## amorphous In-Ga-Zn oxide (In:Ga:Zn = 2:2:1), O atom (bonded to 1 In, 2 Ga and 2 Zn at 2.06 to 2.24 Å), defect-free, quenched sample 3
LAK on r2SCAN geometries results
remark: such values missed their lab check; a learned potential made the glass
nuclear quadrupole coupling constant C_Q of ¹⁷O: 2.30 MHz

## 4H-SiC, substitutional Ni impurity at the C site, 4H polytype, quasi-cubic (k) C site, neutral, 1e20 defects/cm³, averaged over directions
r2SCAN + T-matrix and Boltzmann transport results
remark: this method missed its lab check
lattice thermal conductivity reduction at 300 K: 72 %
excess thermal resistivity at 300 K: 5.9 m K/kW

## bare TiN(100) slab, reaction [C5H4N]* + Ru(EtCp)2 → EtCp* + [C5H4N]Ru(EtCp)* (Ru(EtCp)2 = bis(ethylcyclopentadienyl)ruthenium) at a full inhibitor layer of pyridine (bound by pyridine → C5H4N* + ½ H2; 4.5 per nm²), less one molecule per cell,, 1.78 nm² cell, gas at 10 Pa
transition-state theory on rev-vdW-DF2//r2SCAN+rVV10 results
remark: not checked against measurements; a structure isn't fully relaxed; from a constrained structure, not a true saddle; its electronic state is in doubt; the final products' energy is unknown; with estimated vibrations
common logarithm of the net per-site reaction rate in s⁻¹ at 150 °C, competition from other reactions ignored: -66.8
common logarithm of the net per-site reaction rate in s⁻¹ at 250 °C, competition from other reactions ignored: -54.2
common logarithm of the net per-site reaction rate in s⁻¹ at 350 °C, competition from other reactions ignored: -45.6

## amorphous CaMgSi2O6 network, reaction Mg-O + H2O → Mg-OH + H-O of one molecule with one Mg-O bond, at one 2.1 Å bond picked for a low transition state, with the attacked Mg bonded to 4 O, and the leaving O to 1 Si, 1 Mg and 2 Ca at angles of 92°, 97° and 110° to the bond
r2SCAN on r2SCAN+rVV10 geometries results
remark: not checked against measurements; a learned potential made the glass; other bonds change too; the search is unsure in glasses with a metal; includes a lasting rearrangement of the glass
pre-reactive complex energy relative to the separated reactants (free molecule and empty glass): -0.29 eV

## clean tungsten (110) surface, reaction Hthd → thd* + H* (by O-H scission; Hthd = 2,2,6,6-tetramethyl-3,5-heptanedione (enol)), 1.48 nm² cell, gas at 10 Pa
transition-state theory on optB88-vdW//r2SCAN+rVV10 results
remark: r2SCAN+rVV10 missed its lab check on sticking probabilities; with estimated vibrations
common logarithm of the net per-site reaction rate in s⁻¹ at 150 °C, competition from other reactions ignored: 3.3
common logarithm of the net per-site reaction rate in s⁻¹ at 250 °C, competition from other reactions ignored: 4.2
common logarithm of the net per-site reaction rate in s⁻¹ at 350 °C, competition from other reactions ignored: 4.2
common logarithm of the net per-site reaction rate in s⁻¹ at 450 °C, competition from other reactions ignored: 4.2

## gas-phase reaction ZnMe(SiCl3) → ZnMe + SiCl3
PBE0-D3(BJ) results
Zn-Si bond distance to the departing ligand in the reactant complex: 2.352 Å
total Wiberg-Mayer bond order to the dissociating ligand: 0.51
inverse compliance constant of the breaking bond: 136 N/m
sum of Bader atomic charges over the leaving ligand in the reactant: -0.29 e
electronic dissociation energy with fragments kept at their geometries in the reactant: 300 kJ/mol

## gas-phase reaction IrCp(C2H4)(CO) → IrCp(C2H4) + CO
PBE0-D3(BJ) results
remark: not checked against measurements
enthalpy of bond dissociation at 298 K: 268.7 kJ/mol
entropy change of the reaction at 298 K and 1 bar: 159 J/(mol K)

## PhEt adsorbed on Mo(110), PhEt: ethylbenzene
detailed balance with unit sticking on r2SCAN+rVV10//rev-vdW-DF2 results
remark: the same calculation in rev-vdW-DF2 missed its lab check on binding energies
desorption rate constant at 200 °C, log10(k/s⁻¹): -13.6
desorption rate constant at 300 °C, log10(k/s⁻¹): -8.0
desorption rate constant at 400 °C, log10(k/s⁻¹): -4.2

## a free-standing (010) film of 4 cation layers cut from polar orthorhombic (Pca21) HfO2, polar axis c, with 2 × (O replaced by 2 F) on each face per 26 Å² cell
r2SCAN+rVV10 results
remark: not checked against measurements; it may have no barrier to the lower form; only metastable
relative change in interlayer spacing from the bulk value for cation layers 1 and 2 (layer 1 at the face with the higher vacuum level): -0.9 %
relative change in interlayer spacing from the bulk value for cation layers 2 and 3 (layer 1 at the face with the higher vacuum level): -1.0 %
relative change in interlayer spacing from the bulk value for cation layers 3 and 4 (layer 1 at the face with the higher vacuum level): 8.9 %

## dangling bond on an N atom bonded to two Si, near Si3N4/polar-GaN interfaces, 3.3 Å into the amorphous Si3N4 from interface 1, the Ga face, (0001), of GaN against Si3N4
TASK results
remark: one site in one model; shallow levels aren't counted; the defect moves or rebonds away from this site
lowest-energy charge state with the Fermi level at the GaN valence band edge: 0.00 e
q (EF at GaN CBM): -1 e

## I-adsorbed δ-Ni2Si(100) (Ni termination, axis order b < a < c), 1.05 nm² cell
rev-vdW-DF2 results
work function Φ at 1.0 nm⁻²: 5.04 eV
mean net charge per adsorbate from Bader analysis, coverage 1.0 per nm²: -0.22 e
work function Φ at 1.9 nm⁻²: 5.10 eV
mean net charge per adsorbate from Bader analysis, coverage 1.9 per nm²: -0.21 e
work function Φ at 2.9 nm⁻²: 5.15 eV
mean net charge per adsorbate from Bader analysis, coverage 2.9 per nm²: -0.21 e

## gaseous YCl3(PH3), name: trichloro(phosphine)yttrium
ωB97X-D3(BJ) results
central atom–ligand distance d(Y–Cl): 2.452 Å
d(Y–P): 2.850 Å
angle subtended at Y by two Cl atoms: 120 °
smallest ∠(Cl–Y–P): 91 °
widest angle at yttrium between Y–Cl and Y–P bonds: 94 °

## amorphous In-Ga-Zn-O (In:Ga:Zn = 2:1:2), O atom (bonded to 2 In and 2 Zn; 3.27 Å from the defect) at an O vacancy holding two H (charge +2; as one H on metal and a hydroxyl; the missing O was bonded to 1 In, 1 Ga and 2 Zn; nearest metals Zn at 1.8 Å, Zn at 2.0 Å, Ga at 2.2 Å, In at 2.9 Å and Zn at 3.3 Å)
r2SCAN results
remark: such values missed their lab check; a learned potential made the glass
nuclear quadrupole coupling constant C_Q of ¹⁷O: -2.77 MHz
asymmetry parameter η of the electric field gradient tensor: 0.54

## aqueous oxidation of the Si-P bond of SiH2(OH)-PH2 (a cluster model of phosphorus-doped silicon) by peracetic acid, 3 further explicit waters, etchant at 1 mol/L, multistep oxidation
PBE0-D3(BJ)/SMD//B3LYP-D4 results
remark: this method missed its lab check
ΔGRC relative to isolated reactants (T = 25 °C): 14.9 kJ/mol
Gibbs energy of the first transition state relative to the separated reactants (P-O forms and O-O breaks, 25 °C): 74.1 kJ/mol
Gibbs energy of the first intermediate relative to the separated reactants (with the bond whole after the oxidant has split, 25 °C): -287.7 kJ/mol
ΔG_TS2 relative to the free reactants (Si-O bond forming, T = 25 °C): -267.8 kJ/mol
Gibbs energy of the second intermediate relative to the separated reactants (adduct after the oxidant has split, 25 °C): -326.2 kJ/mol
Gibbs energy of the third intermediate relative to the separated reactants (with the bond whole after the oxidant has split, 25 °C): -308.3 kJ/mol

## the aqueous conversion of [Zr(OH)4(H2O)2] (distorted octahedral, singlet) to [Zr(OH)4(H2O)3] (capped octahedral, singlet), balanced by liquid water
r2SCAN-D4/SMD//B3LYP-D4 with no outer waters results
remark: not checked against measurements
Gibbs energy change under standard-state conditions at 25 °C: 24.3 kJ/mol

## F on O's site in a stack of monoclinic HfO2(010) between TiN(001) electrodes, 4.4 Å from the electrode's outer plane at interface 1, in the monoclinic HfO2, at a site bonded to 3 Hf, 9.4×10¹³ per cm²
HSE06 results
remark: one site in one model; includes another atom's leaving its site; includes a wider rearrangement of the stack; another form of the defect shifts it differently; only its sign was checked against measurements
Δφbn (positive if EWF rises): 0.16 eV